1. Sn2AlVMn [Cmce]: DFT-PBE unit cell dimension a 5.587 Å, unit cell dimension b 18.76 Å, unit-cell edge length c 6.768 Å
2. GaInSSe [R3m], -1.5% uniaxial strain along [11-20]: MACE-MPA-0+D3(BJ) (machine-learned potential) V/N 25.9 Å³/atom
3. Ti2N2O [Cmc21]: WC conduction-band effective mass 0.94 mₑ
4. tungsten diselenide, 2D sheet: DFT-PBE calculated direct band gap 1.709 eV
5. Sn2Zn3Ag3 [Pmm2], on the lattice of Ag3Cd3Sn2: DFT-PBEsol electronic density of states near the Fermi level (within about 0.2 eV) 0.346 states/eV per atom
6. MnAuSb [F-43m]: MACE-MPA-0 (machine-learned potential) (remark: not the ground state) lowest optical-branch frequency at the BZ center (negative for an imaginary mode) 112.1 cm^-1
7. Ta2GeC [P3m1]: DFT (LDA) (remark: without LO-TO splitting) ω_max(Γ) 677 cm^-1
8. Ti3PtSiGe3 [Pm], on the lattice of PtNi3SiGe3: vdW-DF2 electronic density of states near the Fermi level (within about 0.2 eV) 0.783 states/eV per atom